DFT results

At the DD-PBE0 on HSE06 geometries level, the titanium interstitial in monoclinic hafnium(IV) oxide (charge +3, spin 1/2, about C1 symmetry, nucleus: Hf with 7 O at 2.02 to 2.28 Å, 3.44 Å from the atom with the most spin) (remark: hardly checked against measurements for such a metal; the isotropic part lacks core polarization) shows an isotropic hyperfine coupling constant of ¹⁷⁷Hf of 6.19 MHz and an axial part (A∥ − A_iso)/2 of the ¹⁷⁷Hf hyperfine tensor of 0.33 MHz.
At the HSE06 level, P on Si's site in HfSiO4 (I41/amd) (charge 0, spin 1/2, about C2 symmetry, nucleus: Hf with 8 O at 2.11 to 2.27 Å, 3.5 Å from the atom with the most spin, mean of 2 alike) (remark: this charge is never the stable one; the isotropic part lacks core polarization) shows an isotropic hyperfine coupling constant of ¹⁷⁷Hf of -6.56 MHz and an axial part (A∥ − A_iso)/2 of the ¹⁷⁷Hf hyperfine tensor of 0.31 MHz.
According to DD-PBE0 on HSE06 geometries, a lanthanum-for-zirconium substitution in ordered Hf₀.₅Zr₀.₅O₂ (Pc, no. 7) (polar orthorhombic phase, Hf and Zr in alternate (001) planes, charge 0, spin 1/2, about C1 symmetry, nucleus: Hf with 7 O at 2.01 to 2.34 Å, 2.08 Å from the atom with the most spin) (remark: a lower, rearranged state exists; the isotropic part lacks core polarization) has an isotropic hyperfine coupling constant of ¹⁷⁷Hf of -23.2 MHz and an axial part (A∥ − A_iso)/2 of the ¹⁷⁷Hf hyperfine tensor of -0.97 MHz.